Calculated properties

When one CO2 molecule in a-TiSi2O6 (at rest in the lowest-energy site of one cell, centered 2.98 Å from the nearest atom of the pristine glass, shortest contact O–Ti 2.88 Å) is calculated with r²SCAN+rVV10 (remark: a learned potential made the glass; for the intact gas, which may also react with the glass), the harmonic wavenumber of the guest with the glass held still (7th highest mode) is 90 cm-1, the harmonic wavenumber of the guest with the glass held still (8th highest mode) is 70 cm-1 and the harmonic wavenumber of the guest with the glass held still (9th highest mode) is 50 cm-1.
When one NH3 molecule in amorphous GeO2 (at one cell's lowest site, centred 2.58 Å from the nearest atom of the undisturbed glass, closest contact N to Ge 2.02 Å, at rest) is calculated with r²SCAN+rVV10 (remark: a learned potential made the glass), the harmonic wavenumber of the guest with the glass held still (7th highest mode) is 830 cm-1, the harmonic wavenumber of the guest with the glass held still (8th highest mode) is 770 cm-1, the harmonic wavenumber of the guest with the glass held still (9th highest mode) is 440 cm-1, the harmonic wavenumber of the guest with the glass held still (10th highest mode) is 250 cm-1, the harmonic wavenumber of the guest with the glass held still (11th highest mode) is 200 cm-1 and the harmonic wavenumber of the guest with the glass held still (12th highest mode) is 170 cm-1.
We ran r²SCAN+rVV10 on one Ar atom in a-As2Se3 (single-cell bottleneck, center-to-nearest-atom distance 1.71 Å in the pristine glass, closest approach 3.07 Å between Ar and As, evaluated at the transition state) (remark: a learned potential made the glass; a lower path may be missing; the top is approximate, as no saddle converged) and found that its harmonic wavenumber of the guest with the glass held still (highest mode) is 170 cm-1 and its harmonic wavenumber of the guest with the glass held still (2nd highest mode) is 70 cm-1.
When one Kr atom in a-GeS2 (at rest in the lowest-energy site of one cell, centered 2.97 Å from the nearest atom of the pristine glass, shortest contact Kr–S 3.50 Å) is calculated with r²SCAN+rVV10 (remark: a learned potential made the glass), the harmonic wavenumber of the guest with the glass held still (highest mode) is 80 cm-1, the harmonic wavenumber of the guest with the glass held still (2nd highest mode) is 50 cm-1 and the harmonic wavenumber of the guest with the glass held still (3rd highest mode) is 40 cm-1.
When one He atom in amorphous Ta3N5 (at one cell's bottleneck, in a ring of 5 Ta and 5 N atoms, centred 1.65 Å from the nearest atom of the undisturbed glass, closest contact He to Ta 2.02 Å, at the transition state) is calculated with r²SCAN+rVV10 (remark: a learned potential made the glass; bonds of the glass change), the harmonic wavenumber of the guest with the glass held still (highest mode) is 800 cm-1 and the harmonic wavenumber of the guest with the glass held still (2nd highest mode) is 720 cm-1.
When one HCl molecule in a-GeSe2 (single-cell bottleneck, center-to-nearest-atom distance 1.99 Å in the pristine glass, closest approach 2.02 Å between H and Se, evaluated at the transition state) is calculated with r²SCAN+rVV10 (remark: a learned potential made the glass; a lower path may be missing), the harmonic wavenumber of the guest with the glass held still (highest mode) is 2170 cm-1, the harmonic wavenumber of the guest with the glass held still (2nd highest mode) is 520 cm-1, the harmonic wavenumber of the guest with the glass held still (3rd highest mode) is 470 cm-1, the harmonic wavenumber of the guest with the glass held still (4th highest mode) is 210 cm-1 and the harmonic wavenumber of the guest with the glass held still (5th highest mode) is 110 cm-1.
We ran r²SCAN+rVV10 on one He atom in amorphous La2Si2O7 (at one cell's bottleneck, in a ring of 3 La, 2 Si and 5 O atoms, centred 1.85 Å from the nearest atom of the undisturbed glass, closest contact He to O 2.20 Å, at the transition state) (remark: a learned potential made the glass) and found that its harmonic wavenumber of the guest with the glass held still (highest mode) is 590 cm-1 and its harmonic wavenumber of the guest with the glass held still (2nd highest mode) is 320 cm-1.
When one triplet O2 molecule in a-Hf2Si2O5N2 (at rest in the lowest-energy site of one cell, centered 2.35 Å from the nearest atom of the pristine glass, shortest contact O–Hf 2.07 Å) is calculated with r²SCAN+rVV10 (remark: a learned potential made the glass; the search can miss sites where the gas takes an electron or reacts; the gas is partly an ion, which semilocal DFT favours; some of the gas's spin passes to the glass), the harmonic wavenumber of the guest with the glass held still (highest mode) is 1050 cm-1, the harmonic wavenumber of the guest with the glass held still (2nd highest mode) is 480 cm-1, the harmonic wavenumber of the guest with the glass held still (3rd highest mode) is 430 cm-1, the harmonic wavenumber of the guest with the glass held still (4th highest mode) is 250 cm-1, the harmonic wavenumber of the guest with the glass held still (5th highest mode) is 210 cm-1 and the harmonic wavenumber of the guest with the glass held still (6th highest mode) is 200 cm-1.